Calculated properties

rev-vdW-DF2 gives N2 adsorbed on Ir(111) (remark: this method missed its lab check) an energy of adsorption (negative = exothermic) of -0.62 eV and a formation energy referenced to gas-phase NH₃ and H₂ of 1.06 eV.